Computed values

Ti2Ag (space group I4/mmm), under uniaxial strain of -0.5% in the [001] direction by r2SCAN meta-GGA -> lowest q = 0 optical phonon frequency ν_opt (minus sign if imaginary) 131.0 cm-1
ordered LiCd0.5Zn0.5As (space group R3m) by DFT-LDA -> G_VRH 38.85 GPa, Hill-averaged Young's modulus 96.19 GPa, elastic stiffness constant C11 113.1 GPa, elastic stiffness constant C12 34.01 GPa, elastic stiffness constant C13 33.82 GPa
CaLuS2 (space group R-3m) by rev-vdW-DF2 -> electronic DOS in a window of about ±0.2 eV centered on the Fermi energy 0.313 states/eV per atom, average electron speed at the Fermi level 7.075 10⁵ m/s
Sc2HfRu3Si3 (space group Amm2) by r2SCAN meta-GGA -> electronic DOS in a window of about ±0.2 eV centered on the Fermi energy 0.345 states/eV per atom
SrAlAgSn2 (space group I-4m2) by PET-OMat-S (machine-learned potential) (remark: without LO-TO splitting) -> highest phonon wavenumber at q = 0 (without LO–TO splitting) 215 cm-1
Li4Cu (space group I4/mmm) by r2SCAN+SOC -> electronic DOS in a window of about ±0.2 eV centered on the Fermi energy 0.383 states/eV per atom
CrB-type NiB, under uniaxial strain of -4.5% in the [010] direction by HISS -> lowest q = 0 optical phonon frequency ν_opt (minus sign if imaginary) 222.6 cm-1
SnCd4Se5 (space group I-4) by MACE-MPA-0 (machine-learned potential) -> ΔEf -0.53 eV/atom
CoNiCuSn2 (space group P3m1), (11-20)-plane biaxial strain: +1% by r2SCAN meta-GGA -> relative change in the (11-20) interplanar spacing -0.850 %
AuBiS2 (space group R-3m), -0.75% biaxial strain in the (0001) plane by r2SCAN meta-GGA -> total energy per atom referenced to zero strain 0.514 meV atom⁻¹, avg. in-plane stress (+ = tension) -0.385 GPa
NaGeP (space group R3m) by PET-OMat-S (machine-learned potential) -> bulk modulus B0 38 GPa
CdGaSbSe (space group R3m), (0001)-plane biaxial strain: -2% by r2SCAN0 -> calculated direct gap Eg,dir 1.693 eV